Simulation summary

C2H4N2S2 [P21/c]; HSE06+D3(BJ); CBM effective mass: 1.09 m_e
La3LuBiSb3 [Amm2], -0.75% biaxial strain in the (001) plane; DFT-r2SCAN; cell parameter a: 4.545 Å; unit-cell parameter b: 12.85 Å; unit-cell edge length c: 9.195 Å; density ρ: 7.211 g/cc; mean distance to the closest neighbouring atom: 3.174 Å; min. Bi–1NN distance: 3.176 Å
YCuSe2 [C2/m]; HSE12s; softest optical mode frequency at q = 0 (negative if unstable): 66.06 1/cm
CdIn4Sb4Se [R3m]; PET-MAD-S 1.6 (machine-learned potential); C44: 16.69 GPa; ν_H: 0.305; v_L (polycrystal): 3.521 km s⁻¹; transverse acoustic velocity v_T in polycrystalline form: 1.864 km s⁻¹; θ_D^el: 191.7 K
Cs2NaNF6 [Fm-3m], at 9 GPa; DFT-HSE06; CBM effective mass: 1.37 m_e
FeBr2 [C2/m], on the lattice of MnBr2; rVV10; bulk modulus B: 18 GPa [experiment: unstrained FeBr2 (P-3m1): bulk modulus 21.7 GPa]
CaB2F8 [P-3m1], +1.6% (0001) biaxial strain, out-of-plane dimension fixed; rev-vdW-DF2; mean distance to the closest neighbouring atom: 1.489 Å; min. B–1NN distance: 1.374 Å; longest B–neighbour distance in the first coordination sphere: 1.433 Å
V5Al2C3 [R-3m]; DFT-HSE06; computed E_g: 0.00 eV